HSE06 on r2SCAN geometries run on amorphous InGaZnO4 of low density (5.24 g/cm³), In atom (bonded to 6 O at 2.08 to 2.28 Å), defect-free, quenched sample 2 (remark: such values missed their lab check, which had only other elements; a learned potential made the glass) finished: ¹¹⁵In quadrupolar coupling constant C_Q = -167 MHz